Within DFT (LDA), Sc4NbGe3 (No. 140) is found to have a mean energy for a set of vacant lattice sites of 1.94 eV.
Nb2FeAl3 (No. 194) was studied in DFT (r2SCAN), where its mean energy for a set of vacant lattice sites equals 2.43 eV.
Within DFT (r2SCAN), Fe3Al13 (R3c) is found to have a mean energy for a set of vacant lattice sites of 0.66 eV.
Within DFT (r2SCAN), HfTiTc2 (Fm-3m) is found to have a mean energy for a set of vacant lattice sites of 2.21 eV.
Within DFT (r2SCAN), V3GaSi5 (No. 152) is found to have a mean energy for a set of vacant lattice sites of 2.41 eV.
Hf2Co3Be (R-3m) was studied in DFT (r2SCAN), where its mean energy for a set of vacant lattice sites equals 1.81 eV.
Within DFT (r2SCAN), Ca2Pd2Ge3 (No. 63) is found to have a mean energy for a set of vacant lattice sites of 1.25 eV.
Within DFT (r2SCAN), BaThCuZnSi2 (No. 156) is found to have a mean energy for a set of vacant lattice sites of 1.92 eV.
Within DFT (r2SCAN), Lu3ScAl8 (No. 160) is found to have a mean energy for a set of vacant lattice sites of 1.80 eV.
Ho2ScRu2Si3 (C2/m) was studied in DFT (r2SCAN), where its mean energy for a set of vacant lattice sites equals 2.47 eV.
BaLaCuZnSi2 (No. 156) was studied in DFT (r2SCAN), where its mean energy for a set of vacant lattice sites equals 1.81 eV.
V4Os (No. 87) was studied in DFT (r2SCAN), where its mean energy for a set of vacant lattice sites equals 3.45 eV.
Within DFT (r2SCAN), SrPtZn (No. 194) is found to have a mean energy for a set of vacant lattice sites of 1.36 eV.
Y5Sn4 (Pnma) was studied in DFT (r2SCAN), where its mean energy for a set of vacant lattice sites equals 1.72 eV.
Within DFT (r2SCAN), CaCo2Si2 (No. 129) is found to have a mean energy for a set of vacant lattice sites of 1.25 eV.
Within DFT (r2SCAN), Y3ThCu8 (No. 25) is found to have a mean energy for a set of vacant lattice sites of 1.40 eV.